- bare In0.5Ga0.5As(110), surface As atom (bonded to Ga and In, and to O of the adsorbate; 1.1 Å above the adsorbate-free surface's top heavy atom) beside intact adsorbed O2, coverage 0.69 per nm²: HSE06 ΔSCF on r²SCAN+rVV10 geometries (remark: its lab check passed, but had no case like this; the alloy is an ordered stand-in; a bond of the surface opens) As 3d5/2 CLS relative to the substrate component 0.79 eV